Compound; Symmetry; System; Method; Remark; Result; measured
YFe₃IrAs₁₂; R3̄; temperature: 300; DFT-r2SCAN; -; "maximum directional lattice thermal conductivity at 300 K from the Boltzmann transport equation with r2SCAN 1.47 W m⁻¹ K⁻¹; lattice contribution to the thermal conductivity at 300 K (directional average, single isotope per element, r2SCAN + BTE) 1.42 W m⁻¹ K⁻¹; r2SCAN BTE 4ph share of heat-carrying phonon scattering at T = 300 K 21.6 %; Λ_50 at 300 K (phonon BTE, r2SCAN) 3.0 nm; aa component of the lattice thermal conductivity tensor at 300 K (BTE with r2SCAN force constants) 1.38 W m⁻¹ K⁻¹; BTE-calculated b-direction phonon thermal conductivity κ_ph at 300 K in r2SCAN 1.38 W m⁻¹ K⁻¹"; -
CuCdMnPtO₆; Pmmm; temperature: 300; r2SCAN+rVV10; without scattering by electrons or spins; "maximum directional lattice thermal conductivity at 300 K from the Boltzmann transport equation with r2SCAN 21.76 W m⁻¹ K⁻¹; lattice contribution to the thermal conductivity at 300 K (directional average, single isotope per element, r2SCAN + BTE) 15.23 W m⁻¹ K⁻¹; aa component of the lattice thermal conductivity tensor at 300 K (BTE with r2SCAN force constants) 12.95 W m⁻¹ K⁻¹; BTE-calculated b-direction phonon thermal conductivity κ_ph at 300 K in r2SCAN 21.76 W m⁻¹ K⁻¹; c-axis lattice thermal conductivity at 300 K from the Boltzmann transport equation with r2SCAN 10.19 W m⁻¹ K⁻¹"; -
CuIn₅Te₈; I4̄m2; temperature: 300; r2SCAN+rVV10; -; "maximum directional lattice thermal conductivity at 300 K from the Boltzmann transport equation with r2SCAN 3.01 W m⁻¹ K⁻¹; lattice contribution to the thermal conductivity at 300 K (directional average, single isotope per element, r2SCAN + BTE) 3.03 W m⁻¹ K⁻¹; r2SCAN BTE 4ph share of heat-carrying phonon scattering at T = 300 K 13.3 %; Λ_50 at 300 K (phonon BTE, r2SCAN) 51.0 nm; aa component of the lattice thermal conductivity tensor at 300 K (BTE with r2SCAN force constants) 2.99 W m⁻¹ K⁻¹; BTE-calculated b-direction phonon thermal conductivity κ_ph at 300 K in r2SCAN 2.99 W m⁻¹ K⁻¹"; -
Cu₇AgP₁₆; P1; temperature: 300; DFT-r2SCAN; -; "maximum directional lattice thermal conductivity at 300 K from the Boltzmann transport equation with r2SCAN 0.93 W m⁻¹ K⁻¹; lattice contribution to the thermal conductivity at 300 K (directional average, single isotope per element, r2SCAN + BTE) 0.73 W m⁻¹ K⁻¹; r2SCAN BTE 4ph share of heat-carrying phonon scattering at T = 300 K 21.0 %; Λ_50 at 300 K (phonon BTE, r2SCAN) 7.1 nm; aa component of the lattice thermal conductivity tensor at 300 K (BTE with r2SCAN force constants) 0.67 W m⁻¹ K⁻¹; BTE-calculated b-direction phonon thermal conductivity κ_ph at 300 K in r2SCAN 0.65 W m⁻¹ K⁻¹"; -
LaTaO₄; P2₁/c; temperature: 300; DFT-r2SCAN; -; "maximum directional lattice thermal conductivity at 300 K from the Boltzmann transport equation with r2SCAN 1.70 W m⁻¹ K⁻¹; lattice contribution to the thermal conductivity at 300 K (directional average, single isotope per element, r2SCAN + BTE) 1.50 W m⁻¹ K⁻¹; r2SCAN BTE 4ph share of heat-carrying phonon scattering at T = 300 K 10.3 %; Λ_50 at 300 K (phonon BTE, r2SCAN) 8.8 nm; aa component of the lattice thermal conductivity tensor at 300 K (BTE with r2SCAN force constants) 1.35 W m⁻¹ K⁻¹; BTE-calculated b-direction phonon thermal conductivity κ_ph at 300 K in r2SCAN 1.70 W m⁻¹ K⁻¹"; -
CsInSb4; C2; temperature: 300; r2SCAN+rVV10; -; "maximum directional lattice thermal conductivity at 300 K from the Boltzmann transport equation with r2SCAN 1.28 W m⁻¹ K⁻¹; lattice contribution to the thermal conductivity at 300 K (directional average, single isotope per element, r2SCAN + BTE) 0.84 W m⁻¹ K⁻¹; r2SCAN BTE 4ph share of heat-carrying phonon scattering at T = 300 K 11.9 %; Λ_50 at 300 K (phonon BTE, r2SCAN) 16.9 nm; aa component of the lattice thermal conductivity tensor at 300 K (BTE with r2SCAN force constants) 1.28 W m⁻¹ K⁻¹; BTE-calculated b-direction phonon thermal conductivity κ_ph at 300 K in r2SCAN 0.83 W m⁻¹ K⁻¹"; -
half-Heusler TiNiSn; -; -; DFT-r2SCAN; -; "maximum directional lattice thermal conductivity at 300 K from the Boltzmann transport equation with r2SCAN 17.69 W m⁻¹ K⁻¹; lattice contribution to the thermal conductivity at 300 K (directional average, single isotope per element, r2SCAN + BTE) 18.70 W m⁻¹ K⁻¹; r2SCAN BTE 4ph share of heat-carrying phonon scattering at T = 300 K 3.0 %; Λ_50 at 300 K (phonon BTE, r2SCAN) 103.0 nm; aa component of the lattice thermal conductivity tensor at 300 K (BTE with r2SCAN force constants) 17.69 W m⁻¹ K⁻¹; BTE-calculated b-direction phonon thermal conductivity κ_ph at 300 K in r2SCAN 17.69 W m⁻¹ K⁻¹"; thermal conductivity = 6.9 W/(m K) (half-Heusler, 298 K, cast, lattice part, electronic part subtracted by Wiedemann-Franz)
PbThMo₁₀Re₂Se₄S₁₂; P1̄; temperature: 300; DFT-r2SCAN; -; "maximum directional lattice thermal conductivity at 300 K from the Boltzmann transport equation with r2SCAN 1.61 W m⁻¹ K⁻¹; lattice contribution to the thermal conductivity at 300 K (directional average, single isotope per element, r2SCAN + BTE) 1.28 W m⁻¹ K⁻¹; r2SCAN BTE 4ph share of heat-carrying phonon scattering at T = 300 K 8.0 %; Λ_50 at 300 K (phonon BTE, r2SCAN) 14.9 nm; aa component of the lattice thermal conductivity tensor at 300 K (BTE with r2SCAN force constants) 1.38 W m⁻¹ K⁻¹; BTE-calculated b-direction phonon thermal conductivity κ_ph at 300 K in r2SCAN 1.39 W m⁻¹ K⁻¹"; -
TiGeO₄; Cmmm; temperature: 300; DFT-r2SCAN; -; "maximum directional lattice thermal conductivity at 300 K from the Boltzmann transport equation with r2SCAN 28.32 W m⁻¹ K⁻¹; lattice contribution to the thermal conductivity at 300 K (directional average, single isotope per element, r2SCAN + BTE) 19.36 W m⁻¹ K⁻¹; r2SCAN BTE 4ph share of heat-carrying phonon scattering at T = 300 K 6.0 %; Λ_50 at 300 K (phonon BTE, r2SCAN) 24.9 nm; aa component of the lattice thermal conductivity tensor at 300 K (BTE with r2SCAN force constants) 16.18 W m⁻¹ K⁻¹; BTE-calculated b-direction phonon thermal conductivity κ_ph at 300 K in r2SCAN 12.70 W m⁻¹ K⁻¹"; -
BiIrSe3; Pnma; temperature: 300; r2SCAN+rVV10; -; "maximum directional lattice thermal conductivity at 300 K from the Boltzmann transport equation with r2SCAN 8.31 W m⁻¹ K⁻¹; lattice contribution to the thermal conductivity at 300 K (directional average, single isotope per element, r2SCAN + BTE) 4.18 W m⁻¹ K⁻¹; r2SCAN BTE 4ph share of heat-carrying phonon scattering at T = 300 K 8.4 %; Λ_50 at 300 K (phonon BTE, r2SCAN) 38.6 nm; aa component of the lattice thermal conductivity tensor at 300 K (BTE with r2SCAN force constants) 2.02 W m⁻¹ K⁻¹; BTE-calculated b-direction phonon thermal conductivity κ_ph at 300 K in r2SCAN 8.31 W m⁻¹ K⁻¹"; -
zinc-blende CdSe; -; temperature: 300; r2SCAN+rVV10; -; "maximum directional lattice thermal conductivity at 300 K from the Boltzmann transport equation with r2SCAN 7.07 W m⁻¹ K⁻¹; lattice contribution to the thermal conductivity at 300 K (directional average, single isotope per element, r2SCAN + BTE) 7.31 W m⁻¹ K⁻¹; Γ_4ph/Γ_total of heat-carrying phonons (r2SCAN+vdW, 300 K) 42 %; Λ_50 at 300 K (phonon BTE, r2SCAN) 145.5 nm; aa component of the lattice thermal conductivity tensor at 300 K (BTE with r2SCAN force constants) 7.07 W m⁻¹ K⁻¹; BTE-calculated b-direction phonon thermal conductivity κ_ph at 300 K in r2SCAN 7.07 W m⁻¹ K⁻¹"; CdSe (hexagonal, point group 6mm, P63mc): thermal conductivity = 6.2 W/(m K) (single crystal, in the basal plane, 293 K)
CuBe₃AlO₅; P3m1; -; DFT-r2SCAN; -; maximum directional lattice thermal conductivity at 300 K from the Boltzmann transport equation with r2SCAN 115.66 W m⁻¹ K⁻¹; -
Ge₄Te₃S; R3̄m; temperature: 300; r2SCAN+rVV10; -; "maximum directional lattice thermal conductivity at 300 K from the Boltzmann transport equation with r2SCAN 4.23 W m⁻¹ K⁻¹; lattice contribution to the thermal conductivity at 300 K (directional average, single isotope per element, r2SCAN + BTE) 3.15 W m⁻¹ K⁻¹; r2SCAN BTE 4ph share of heat-carrying phonon scattering at T = 300 K 5.9 %; Λ_50 at 300 K (phonon BTE, r2SCAN) 47.5 nm; aa component of the lattice thermal conductivity tensor at 300 K (BTE with r2SCAN force constants) 4.23 W m⁻¹ K⁻¹; BTE-calculated b-direction phonon thermal conductivity κ_ph at 300 K in r2SCAN 4.23 W m⁻¹ K⁻¹"; -
MgZn₃O₄; P6₃mc; temperature: 300; DFT-r2SCAN; -; "maximum directional lattice thermal conductivity at 300 K from the Boltzmann transport equation with r2SCAN 32.22 W m⁻¹ K⁻¹; lattice contribution to the thermal conductivity at 300 K (directional average, single isotope per element, r2SCAN + BTE) 31.54 W m⁻¹ K⁻¹; r2SCAN BTE 4ph share of heat-carrying phonon scattering at T = 300 K 8.4 %; Λ_50 at 300 K (phonon BTE, r2SCAN) 175.2 nm; aa component of the lattice thermal conductivity tensor at 300 K (BTE with r2SCAN force constants) 28.01 W m⁻¹ K⁻¹; BTE-calculated b-direction phonon thermal conductivity κ_ph at 300 K in r2SCAN 28.01 W m⁻¹ K⁻¹"; -
BeSiN₂; Pmc2₁; temperature: 300, grain: 20; DFT-r2SCAN; -; "maximum directional lattice thermal conductivity at 300 K from the Boltzmann transport equation with r2SCAN 275.46 W m⁻¹ K⁻¹; lattice contribution to the thermal conductivity at 300 K (directional average, single isotope per element, r2SCAN + BTE) 206.72 W m⁻¹ K⁻¹; r2SCAN BTE 4ph share of heat-carrying phonon scattering at T = 300 K 2.3 %; Λ_50 at 300 K (phonon BTE, r2SCAN) 171.1 nm; aa component of the lattice thermal conductivity tensor at 300 K (BTE with r2SCAN force constants) 275.46 W m⁻¹ K⁻¹; BTE-calculated b-direction phonon thermal conductivity κ_ph at 300 K in r2SCAN 141.76 W m⁻¹ K⁻¹"; -
anti-bixbyite Mg₃N₂; -; -; DFT-r2SCAN; -; maximum directional lattice thermal conductivity at 300 K from the Boltzmann transport equation with r2SCAN 14.47 W m⁻¹ K⁻¹; -
zinc-blende InP; F-43m; temperature: 300; r2SCAN+rVV10; -; "maximum directional lattice thermal conductivity at 300 K from the Boltzmann transport equation with r2SCAN 70.42 W m⁻¹ K⁻¹; lattice contribution to the thermal conductivity at 300 K (directional average, single isotope per element, r2SCAN + BTE) 71.12 W m⁻¹ K⁻¹; r2SCAN BTE 4ph share of heat-carrying phonon scattering at T = 300 K 34.0 %; Λ_50 at 300 K (phonon BTE, r2SCAN) 737.6 nm; aa component of the lattice thermal conductivity tensor at 300 K (BTE with r2SCAN force constants) 70.42 W m⁻¹ K⁻¹; BTE-calculated b-direction phonon thermal conductivity κ_ph at 300 K in r2SCAN 70.42 W m⁻¹ K⁻¹"; thermal conductivity = 0.68 W/(cm K) (300 K, n-type)
LiBe₂AlS₄; Pc; temperature: 300, grain: 20; DFT-r2SCAN; -; "maximum directional lattice thermal conductivity at 300 K from the Boltzmann transport equation with r2SCAN 29.18 W m⁻¹ K⁻¹; lattice contribution to the thermal conductivity at 300 K (directional average, single isotope per element, r2SCAN + BTE) 27.62 W m⁻¹ K⁻¹; r2SCAN BTE 4ph share of heat-carrying phonon scattering at T = 300 K 5.6 %; Λ_50 at 300 K (phonon BTE, r2SCAN) 165.4 nm; aa component of the lattice thermal conductivity tensor at 300 K (BTE with r2SCAN force constants) 29.06 W m⁻¹ K⁻¹; BTE-calculated b-direction phonon thermal conductivity κ_ph at 300 K in r2SCAN 25.19 W m⁻¹ K⁻¹"; -
zinc-blende ZnS; -; temperature: 300; r2SCAN+rVV10; -; "maximum directional lattice thermal conductivity at 300 K from the Boltzmann transport equation with r2SCAN 38.64 W m⁻¹ K⁻¹; lattice contribution to the thermal conductivity at 300 K (directional average, single isotope per element, r2SCAN + BTE) 44.46 W m⁻¹ K⁻¹; r2SCAN BTE 4ph share of heat-carrying phonon scattering at T = 300 K 20.4 %; Λ_50 at 300 K (phonon BTE, r2SCAN) 303.4 nm; aa component of the lattice thermal conductivity tensor at 300 K (BTE with r2SCAN force constants) 38.64 W m⁻¹ K⁻¹; BTE-calculated b-direction phonon thermal conductivity κ_ph at 300 K in r2SCAN 38.64 W m⁻¹ K⁻¹"; thermal conductivity = 26.6 W/(m K) (cubic, single crystal, 298 K)
CuAgP₄; P2₁; temperature: 300; DFT-r2SCAN; -; "maximum directional lattice thermal conductivity at 300 K from the Boltzmann transport equation with r2SCAN 1.07 W m⁻¹ K⁻¹; lattice contribution to the thermal conductivity at 300 K (directional average, single isotope per element, r2SCAN + BTE) 0.80 W m⁻¹ K⁻¹; r2SCAN BTE 4ph share of heat-carrying phonon scattering at T = 300 K 25.0 %; Λ_50 at 300 K (phonon BTE, r2SCAN) 5.2 nm; aa component of the lattice thermal conductivity tensor at 300 K (BTE with r2SCAN force constants) 0.61 W m⁻¹ K⁻¹; BTE-calculated b-direction phonon thermal conductivity κ_ph at 300 K in r2SCAN 0.81 W m⁻¹ K⁻¹"; -
As2Te3; P21/c; temperature: 300; r2SCAN+rVV10; -; "maximum directional lattice thermal conductivity at 300 K from the Boltzmann transport equation with r2SCAN 1.74 W m⁻¹ K⁻¹; lattice contribution to the thermal conductivity at 300 K (directional average, single isotope per element, r2SCAN + BTE) 1.15 W m⁻¹ K⁻¹; r2SCAN BTE 4ph share of heat-carrying phonon scattering at T = 300 K 9.8 %; Λ_50 at 300 K (phonon BTE, r2SCAN) 17.7 nm; aa component of the lattice thermal conductivity tensor at 300 K (BTE with r2SCAN force constants) 1.72 W m⁻¹ K⁻¹; BTE-calculated b-direction phonon thermal conductivity κ_ph at 300 K in r2SCAN 0.51 W m⁻¹ K⁻¹"; As2Te3 (C2/m): thermal conductivity = 2.5 W/(m K) (298 K)
TaBO4; I41/amd; temperature: 300, grain: 1000; DFT-r2SCAN; -; "maximum directional lattice thermal conductivity at 300 K from the Boltzmann transport equation with r2SCAN 52.11 W m⁻¹ K⁻¹; lattice contribution to the thermal conductivity at 300 K (directional average, single isotope per element, r2SCAN + BTE) 46.30 W m⁻¹ K⁻¹; r2SCAN BTE 4ph share of heat-carrying phonon scattering at T = 300 K 2.2 %; Λ_50 at 300 K (phonon BTE, r2SCAN) 188.1 nm; aa component of the lattice thermal conductivity tensor at 300 K (BTE with r2SCAN force constants) 43.16 W m⁻¹ K⁻¹; BTE-calculated b-direction phonon thermal conductivity κ_ph at 300 K in r2SCAN 43.16 W m⁻¹ K⁻¹"; -
ReF₄; I4/mmm; temperature: 300; r2SCAN+rVV10; without scattering by spins; "maximum directional lattice thermal conductivity at 300 K from the Boltzmann transport equation with r2SCAN 10.09 W m⁻¹ K⁻¹; lattice contribution to the thermal conductivity at 300 K (directional average, single isotope per element, r2SCAN + BTE) 7.66 W m⁻¹ K⁻¹; aa component of the lattice thermal conductivity tensor at 300 K (BTE with r2SCAN force constants) 10.09 W m⁻¹ K⁻¹; BTE-calculated b-direction phonon thermal conductivity κ_ph at 300 K in r2SCAN 10.09 W m⁻¹ K⁻¹; c-axis lattice thermal conductivity at 300 K from the Boltzmann transport equation with r2SCAN 2.77 W m⁻¹ K⁻¹"; -
Tl₂InGaTe₄; P4/nbm; -; r2SCAN+rVV10; -; maximum directional lattice thermal conductivity at 300 K from the Boltzmann transport equation with r2SCAN 0.77 W m⁻¹ K⁻¹; -
Sn2As5; C2/m; temperature: 300; DFT-r2SCAN; -; "maximum directional lattice thermal conductivity at 300 K from the Boltzmann transport equation with r2SCAN 17.13 W m⁻¹ K⁻¹; lattice contribution to the thermal conductivity at 300 K (directional average, single isotope per element, r2SCAN + BTE) 7.79 W m⁻¹ K⁻¹; r2SCAN BTE 4ph share of heat-carrying phonon scattering at T = 300 K 9.6 %; Λ_50 at 300 K (phonon BTE, r2SCAN) 48.2 nm; aa component of the lattice thermal conductivity tensor at 300 K (BTE with r2SCAN force constants) 3.54 W m⁻¹ K⁻¹; BTE-calculated b-direction phonon thermal conductivity κ_ph at 300 K in r2SCAN 17.13 W m⁻¹ K⁻¹"; -
Al2Ta6O11; P-3m1; temperature: 300; DFT-r2SCAN; -; "maximum directional lattice thermal conductivity at 300 K from the Boltzmann transport equation with r2SCAN 30.00 W m⁻¹ K⁻¹; lattice contribution to the thermal conductivity at 300 K (directional average, single isotope per element, r2SCAN + BTE) 26.07 W m⁻¹ K⁻¹; r2SCAN BTE 4ph share of heat-carrying phonon scattering at T = 300 K 1.6 %; Λ_50 at 300 K (phonon BTE, r2SCAN) 200.3 nm; aa component of the lattice thermal conductivity tensor at 300 K (BTE with r2SCAN force constants) 30.00 W m⁻¹ K⁻¹; BTE-calculated b-direction phonon thermal conductivity κ_ph at 300 K in r2SCAN 30.00 W m⁻¹ K⁻¹"; -
Be₂GeO₄; R3̄; temperature: 300; DFT-r2SCAN; -; "maximum directional lattice thermal conductivity at 300 K from the Boltzmann transport equation with r2SCAN 43.06 W m⁻¹ K⁻¹; lattice contribution to the thermal conductivity at 300 K (directional average, single isotope per element, r2SCAN + BTE) 34.65 W m⁻¹ K⁻¹; r2SCAN BTE 4ph share of heat-carrying phonon scattering at T = 300 K 2.4 %; Λ_50 at 300 K (phonon BTE, r2SCAN) 242.0 nm; aa component of the lattice thermal conductivity tensor at 300 K (BTE with r2SCAN force constants) 27.79 W m⁻¹ K⁻¹; BTE-calculated b-direction phonon thermal conductivity κ_ph at 300 K in r2SCAN 27.79 W m⁻¹ K⁻¹"; -
Tl₂BaSnSe₄; P4̄2₁c; temperature: 300; r2SCAN+rVV10; -; "maximum directional lattice thermal conductivity at 300 K from the Boltzmann transport equation with r2SCAN 0.30 W m⁻¹ K⁻¹; lattice contribution to the thermal conductivity at 300 K (directional average, single isotope per element, r2SCAN + BTE) 0.29 W m⁻¹ K⁻¹; r2SCAN BTE 4ph share of heat-carrying phonon scattering at T = 300 K 23.6 %; Λ_50 at 300 K (phonon BTE, r2SCAN) 1.1 nm; aa component of the lattice thermal conductivity tensor at 300 K (BTE with r2SCAN force constants) 0.29 W m⁻¹ K⁻¹; BTE-calculated b-direction phonon thermal conductivity κ_ph at 300 K in r2SCAN 0.29 W m⁻¹ K⁻¹"; -
AlSi3C3N; P3m1; temperature: 300; DFT-r2SCAN; -; "maximum directional lattice thermal conductivity at 300 K from the Boltzmann transport equation with r2SCAN 347.11 W m⁻¹ K⁻¹; lattice contribution to the thermal conductivity at 300 K (directional average, single isotope per element, r2SCAN + BTE) 325.78 W m⁻¹ K⁻¹; r2SCAN BTE 4ph share of heat-carrying phonon scattering at T = 300 K 1.3 %; Λ_50 at 300 K (phonon BTE, r2SCAN) 506.9 nm; aa component of the lattice thermal conductivity tensor at 300 K (BTE with r2SCAN force constants) 347.11 W m⁻¹ K⁻¹; BTE-calculated b-direction phonon thermal conductivity κ_ph at 300 K in r2SCAN 347.11 W m⁻¹ K⁻¹"; -
ZnO; P6₃mc; -; DFT-r2SCAN; -; "maximum directional lattice thermal conductivity at 300 K from the Boltzmann transport equation with r2SCAN 37.16 W m⁻¹ K⁻¹; lattice heat conductivity over linear thermal expansivity (λ_lat/α) at 300 K with the r2SCAN functional 9.65 MW/m"; -
Cs₂Cd₃Te₄; Ibam; temperature: 300; r2SCAN+rVV10; -; "maximum directional lattice thermal conductivity at 300 K from the Boltzmann transport equation with r2SCAN 0.60 W m⁻¹ K⁻¹; lattice contribution to the thermal conductivity at 300 K (directional average, single isotope per element, r2SCAN + BTE) 0.54 W m⁻¹ K⁻¹; r2SCAN BTE 4ph share of heat-carrying phonon scattering at T = 300 K 14.0 %; Λ_50 at 300 K (phonon BTE, r2SCAN) 12.7 nm; aa component of the lattice thermal conductivity tensor at 300 K (BTE with r2SCAN force constants) 0.56 W m⁻¹ K⁻¹; BTE-calculated b-direction phonon thermal conductivity κ_ph at 300 K in r2SCAN 0.60 W m⁻¹ K⁻¹"; -
ScSbTe3; Fddd; temperature: 300; DFT-r2SCAN; -; "maximum directional lattice thermal conductivity at 300 K from the Boltzmann transport equation with r2SCAN 1.52 W m⁻¹ K⁻¹; lattice contribution to the thermal conductivity at 300 K (directional average, single isotope per element, r2SCAN + BTE) 1.36 W m⁻¹ K⁻¹; r2SCAN BTE 4ph share of heat-carrying phonon scattering at T = 300 K 8.2 %; Λ_50 at 300 K (phonon BTE, r2SCAN) 34.5 nm; aa component of the lattice thermal conductivity tensor at 300 K (BTE with r2SCAN force constants) 1.48 W m⁻¹ K⁻¹; BTE-calculated b-direction phonon thermal conductivity κ_ph at 300 K in r2SCAN 1.52 W m⁻¹ K⁻¹"; -